DFT results

| formula | case | theory | remark | domain wall energy (negative if stripe domains are favored) [meV/Å] | maximum polar displacement within a domain as a fraction of the single-domain value |
|---|---|---|---|---|---|
| an uncharged 180° domain wall in an SnS-type monolayer of Ge2SSe (Ge and S above, Ge and Se below) | started between two rows, two walls per 6 cells | DFT (PBEsol) | not checked against measurements; the wall may be at a saddle, and functionals differ widely | 43.23 | 0.83 |
| uncharged 180° domain wall in a CuInP2S6-type monolayer of CuGaP2S6 | started between two rows of mobile ions, two walls per 2 cells | DFT (PBEsol) | not checked against measurements; the wall may be at a saddle, and functionals differ widely | -7.85 | 1.02 |